Q: What does PBEsol+D3 give for In4O4TeSe (No. 65) (remark: doubtful: it includes the strain energy of another functional's geometry)?
A: The formation energy is -1.00 eV/atom.